crystal & theory & remark & result \\
\hline
the a fault with a vector of about [0.7 -0.7 0.5], which began as the antiphase boundary on (1 1 0) with displacement vector 1/2[1 -1 1] in CsCl-type NiAl & RPBE & not checked against measurements; it slid to another displacement vector as it relaxed & antiphase boundary energy 0.448 J m⁻² \\
osmium-rich antiphase boundary in CsCl-type OsAl lying on (1 1 1) with a phase shift of 1/2[1 -1 1] & GGA-PBEsol & not checked against measurements & antiphase boundary energy at the chemical potential of elemental Al 1.572 J m⁻² \\
antiphase boundary on (0 0 1) with displacement vector 1/2[1 0 0] in fluorite PtAl2 & r²SCAN & not checked against measurements & antiphase boundary energy 0.486 J m⁻² \\
the antiphase boundary on (0 1 1) with displacement vector 1/2[1 0 0] in fluorite NiSi2 & r²SCAN & not checked against measurements & antiphase boundary energy 1.129 J m⁻² \\
a fault with a vector of about [0 -0.15 0.33], which began as the W-rich antiphase boundary on (0 0 1) with displacement vector 1/3[0 0 1] in C11b WSi2 & RPBE & not checked against measurements; it slid to another displacement vector as it relaxed & antiphase boundary energy at the chemical potential of elemental Si 2.093 J m⁻² \\
a fault with a vector of about [0.66 -0.34 0.19], which began as the Al-rich antiphase boundary on (1 1 1) with displacement vector 1/2[1 -1 1] in CsCl-type RhAl & RPBE & not checked against measurements; it slid to another displacement vector as it relaxed & antiphase boundary energy at the chemical potential of elemental Al 0.118 J m⁻² \\
iridium-rich antiphase boundary in CsCl-type IrAl lying on (1 0 0) with a phase shift of 1/2[1 -1 1] & r²SCAN & not checked against measurements & antiphase boundary energy at the chemical potential of elemental Al 4.595 J m⁻² \\
(1 1 0) anti-phase boundary with a 1/2[1 -1 1] shift in CsCl-structured ScAl & r²SCAN & not checked against measurements & antiphase boundary energy 0.381 J m⁻² \\
the antiphase boundary on (3 1 0) with displacement vector 1/2[1 -1 1] in CsCl-type RuAl & RPBE & not checked against measurements & antiphase boundary energy 0.668 J m⁻² \\
Al-rich antiphase boundary on (1 0 0) with displacement vector 1/2[1 -1 0] in L12 Al3Sc & r²SCAN & not checked against measurements & antiphase boundary energy at the chemical potential of elemental Al 0.374 J m⁻² \\
Al-rich antiphase boundary on (1 0 0) with displacement vector 1/2[1 -1 0] in L12 Al3Lu & RPBE & not checked against measurements & antiphase boundary energy at the chemical potential of elemental Al 0.315 J m⁻² \\